First-principles data

optB88-vdW//rev-vdW-DF2 gives CH2C(CH)CH2(ads) on O-precovered Ru(0001) with an O areal density of 12.6 × 10^14 cm⁻² (1.59 nm² cell) (remark: the same calculation in rev-vdW-DF2 missed its lab check on clean surfaces; the clean surface's cell may differ in width) a ΔΔE_ads vs. clean surface (positive = weaker binding) of 1.64 eV.